Calculated properties

Task: estimate the HSE06 result for Ra3P6O6N8 (P-3, No. 147).
Answer: calculated electronic band gap 5.88 eV

Task: estimate the HSE06 result for BiGaCa4 (C2/c, No. 15).
Answer: calculated electronic band gap 0.00 eV

Q: What does r2SCAN+rVV10 give for Sr6Ge2ON (P2_1/c, No. 14)?
A: The calculated electronic band gap is 0.00 eV.

Task: estimate the HSE06 result for Pu2Rb2F7 (Cmmm, No. 65).
Answer: calculated electronic band gap 0.00 eV